Calculations on CaMgSi (Pnma) with Boltzmann equation in r2SCAN yield a share of the lattice thermal conductivity that is tunnelling between modes in r2SCAN at 300 K of 4 %, a mean lattice thermal conductivity at 300 K by the Boltzmann equation in r2SCAN of 5.59 W/(m K), a ratio of the best direction's lattice thermal conductivity to the worst's at 300 K by the Boltzmann equation in r2SCAN of 1.12, a lattice thermal conductivity in its worst direction at 300 K by the Boltzmann equation in r2SCAN of 5.23 W/(m K) and a mean width of the phonons, as a share of their frequency, in r2SCAN at 300 K of 1.0 %.

With DFT-r2SCAN, we obtain for trigonal RhLiSe2 (P-3m1, trigonal) a static permittivity of 20.

Calculations on BaMg4Si2H2 (P42/mnm) with DFT-r2SCAN yield an energy of formation of -0.3 eV/atom.

With DFT-r2SCAN, we obtain for rhombohedral MgSr2TeO6 (R-3, rhombohedral) an energy of formation of -2.5 eV/atom.